First-principles data

Within r2SCAN+U, Cu2KH3Se2O10 (C2/m, No. 12) is found to have a K 3p electron count per atom (filled states) of 6.0, an occupied K 3p band center relative to the valence band maximum of -10.76 eV, a Cu 3d electron count per atom (filled states) of 9.2, an occupied Cu 3d band center relative to the valence band maximum of -3.21 eV, a H 1s electron count per atom (filled states) of 0.3 and an occupied H 1s band center relative to the valence band maximum of -7.00 eV.
YbTlFr2F6 (Fm-3m, No. 225) was studied in DFT-r2SCAN, where its Tl 6s electron count per atom (filled states) equals 1.8, its occupied Tl 6s band center relative to the valence band maximum equals -2.48 eV, its Tl 6p electron count per atom (filled states) equals 0.5, its occupied Tl 6p band center relative to the valence band maximum equals -4.22 eV, its Yb 5d electron count per atom (filled states) equals 1.1 and its occupied Yb 5d band center relative to the valence band maximum equals -3.90 eV.
Bi2SbSe3 (P-3m1, No. 164) was studied in r2SCAN+rVV10, where its Bi 6s electron count per atom (filled states) equals 2.0, its occupied Bi 6s band center relative to the Fermi level equals -11.21 eV, its Bi 6p electron count per atom (filled states) equals 2.4, its Sb 5s electron count per atom (filled states) equals 1.8, its occupied Sb 5s band center relative to the Fermi level equals -8.86 eV and its Sb 5p electron count per atom (filled states) equals 3.1.
CuRh3Ni4 (I4/mmm, No. 139) was studied in DFT-r2SCAN, where its Ni 3d electron count per atom (filled states) equals 8.7, its occupied Ni 3d band center relative to the Fermi level equals -2.24 eV, its Rh 4d electron count per atom (filled states) equals 8.3, its occupied Rh 4d band center relative to the Fermi level equals -3.04 eV, its Cu 3d electron count per atom (filled states) equals 9.7 and its occupied Cu 3d band center relative to the Fermi level equals -2.98 eV.
Within r2SCAN+rVV10, K2BaSnTe4 (I-42m) is found to have a Sn 5p electron count per atom (filled states) of 2.3, a Te 5s electron count per atom (filled states) of 1.8, an occupied Te 5s band center relative to the valence band maximum of -10.11 eV, a Te 5p electron count per atom (filled states) of 4.9 and an occupied Te 5p band center relative to the valence band maximum of -1.41 eV.
TaTe4 (P4/ncc) was studied in r2SCAN+rVV10, where its Ta 5d electron count per atom (filled states) equals 4.1, its occupied Ta 5d band center relative to the Fermi level equals -2.90 eV, its Te 5s electron count per atom (filled states) equals 1.9, its occupied Te 5s band center relative to the Fermi level equals -11.64 eV, its Te 5p electron count per atom (filled states) equals 4.1 and its occupied Te 5p band center relative to the Fermi level equals -3.39 eV.
RuHf6Sb2 (P-62m, No. 189) was studied in DFT-r2SCAN, where its Sb 5p electron count per atom (filled states) equals 3.6 and its occupied Sb 5p band center relative to the Fermi level equals -3.94 eV.
Within DFT-r2SCAN, InPt2Sr (Pmma, No. 51) is found to have a Pt 5d electron count per atom (filled states) of 9.1, an occupied Pt 5d band center relative to the Fermi level of -3.00 eV, an In 5s electron count per atom (filled states) of 1.4, an occupied In 5s band center relative to the Fermi level of -5.54 eV, an In 5p electron count per atom (filled states) of 2.3 and an occupied In 5p band center relative to the Fermi level of -2.51 eV.
MoFeO4F (P4/nmm, No. 129) was studied in r2SCAN+U, where its Fe 3d electron count per atom (filled states) equals 5.5, its occupied Fe 3d band center relative to the valence band maximum equals -5.93 eV, its Mo 4d electron count per atom (filled states) equals 3.3, its occupied Mo 4d band center relative to the valence band maximum equals -4.02 eV, its O 2p electron count per atom (filled states) equals 4.8 and its occupied O 2p band center relative to the valence band maximum equals -2.46 eV.
C14H13NO4S (P-1, No. 2) was studied in r2SCAN+rVV10, where its C 2p electron count per atom (filled states) equals 2.8, its occupied C 2p band center relative to the valence band maximum equals -4.47 eV, its H 1s electron count per atom (filled states) equals 0.7, its occupied H 1s band center relative to the valence band maximum equals -5.57 eV, its O 2p electron count per atom (filled states) equals 4.7 and its occupied O 2p band center relative to the valence band maximum equals -3.69 eV.
Na2FeSnP3O12 (C2, No. 5) was studied in r2SCAN+U, where its P 3p electron count per atom (filled states) equals 1.0, its occupied P 3p band center relative to the valence band maximum equals -5.11 eV, its O 2p electron count per atom (filled states) equals 5.1 and its occupied O 2p band center relative to the valence band maximum equals -2.83 eV.
Fe10OF19 (P1, No. 1) was studied in r2SCAN+U, where its Fe 3d electron count per atom (filled states) equals 6.1, its occupied Fe 3d band center relative to the valence band maximum equals -3.67 eV, its O 2p electron count per atom (filled states) equals 5.2, its occupied O 2p band center relative to the valence band maximum equals -3.41 eV, its F 2p electron count per atom (filled states) equals 5.7 and its occupied F 2p band center relative to the valence band maximum equals -5.62 eV.
C17H12MnNO4 (P-1, No. 2) was studied in r2SCAN+rVV10, where its N 2p electron count per atom (filled states) equals 3.5, its occupied N 2p band center relative to the valence band maximum equals -5.21 eV, its H 1s electron count per atom (filled states) equals 0.7, its occupied H 1s band center relative to the valence band maximum equals -5.80 eV, its Mn 3d electron count per atom (filled states) equals 5.8 and its occupied Mn 3d band center relative to the valence band maximum equals -1.75 eV.
ZnPd7As2 (I4/mmm, No. 139) was studied in DFT-r2SCAN, where its Pd 4d electron count per atom (filled states) equals 9.3, its occupied Pd 4d band center relative to the Fermi level equals -3.09 eV, its Zn 3d electron count per atom (filled states) equals 10, its occupied Zn 3d band center relative to the Fermi level equals -6.94 eV, its As 4s electron count per atom (filled states) equals 1.6 and its occupied As 4s band center relative to the Fermi level equals -12.26 eV.
Within r2SCAN+U, VIn2MgF6 (Fm-3m, No. 225) is found to have a F 2p electron count per atom (filled states) of 5.7 and an occupied F 2p band center relative to the valence band maximum of -5.85 eV.
PaFeAsO5 (C2/c, No. 15) was studied in r2SCAN+U, where its As 4s electron count per atom (filled states) equals 1.4, its occupied As 4s band center relative to the valence band maximum equals -7.41 eV, its As 4p electron count per atom (filled states) equals 1.6, its occupied As 4p band center relative to the valence band maximum equals -4.78 eV, its O 2p electron count per atom (filled states) equals 4.8 and its occupied O 2p band center relative to the valence band maximum equals -3.42 eV.